DFT results

SiO2 in non-crystalline form, one Ar atom, at one cell's bottleneck, in a ring of 8 Si and 8 O atoms, centred 2.03 Å from the nearest atom of the undisturbed glass, closest contact Ar to O 2.62 Å; r²SCAN+rVV10 (remark: not checked against measurements; a learned potential made the glass); permeation barrier (highest point on the lowest-barrier path through the glass, relative to the free gas) 1.17 eV; bottleneck energy of the easiest diffusion path through the glass, relative to the most stable site 1.46 eV; ΔZPE (permeation barrier) 0.02 eV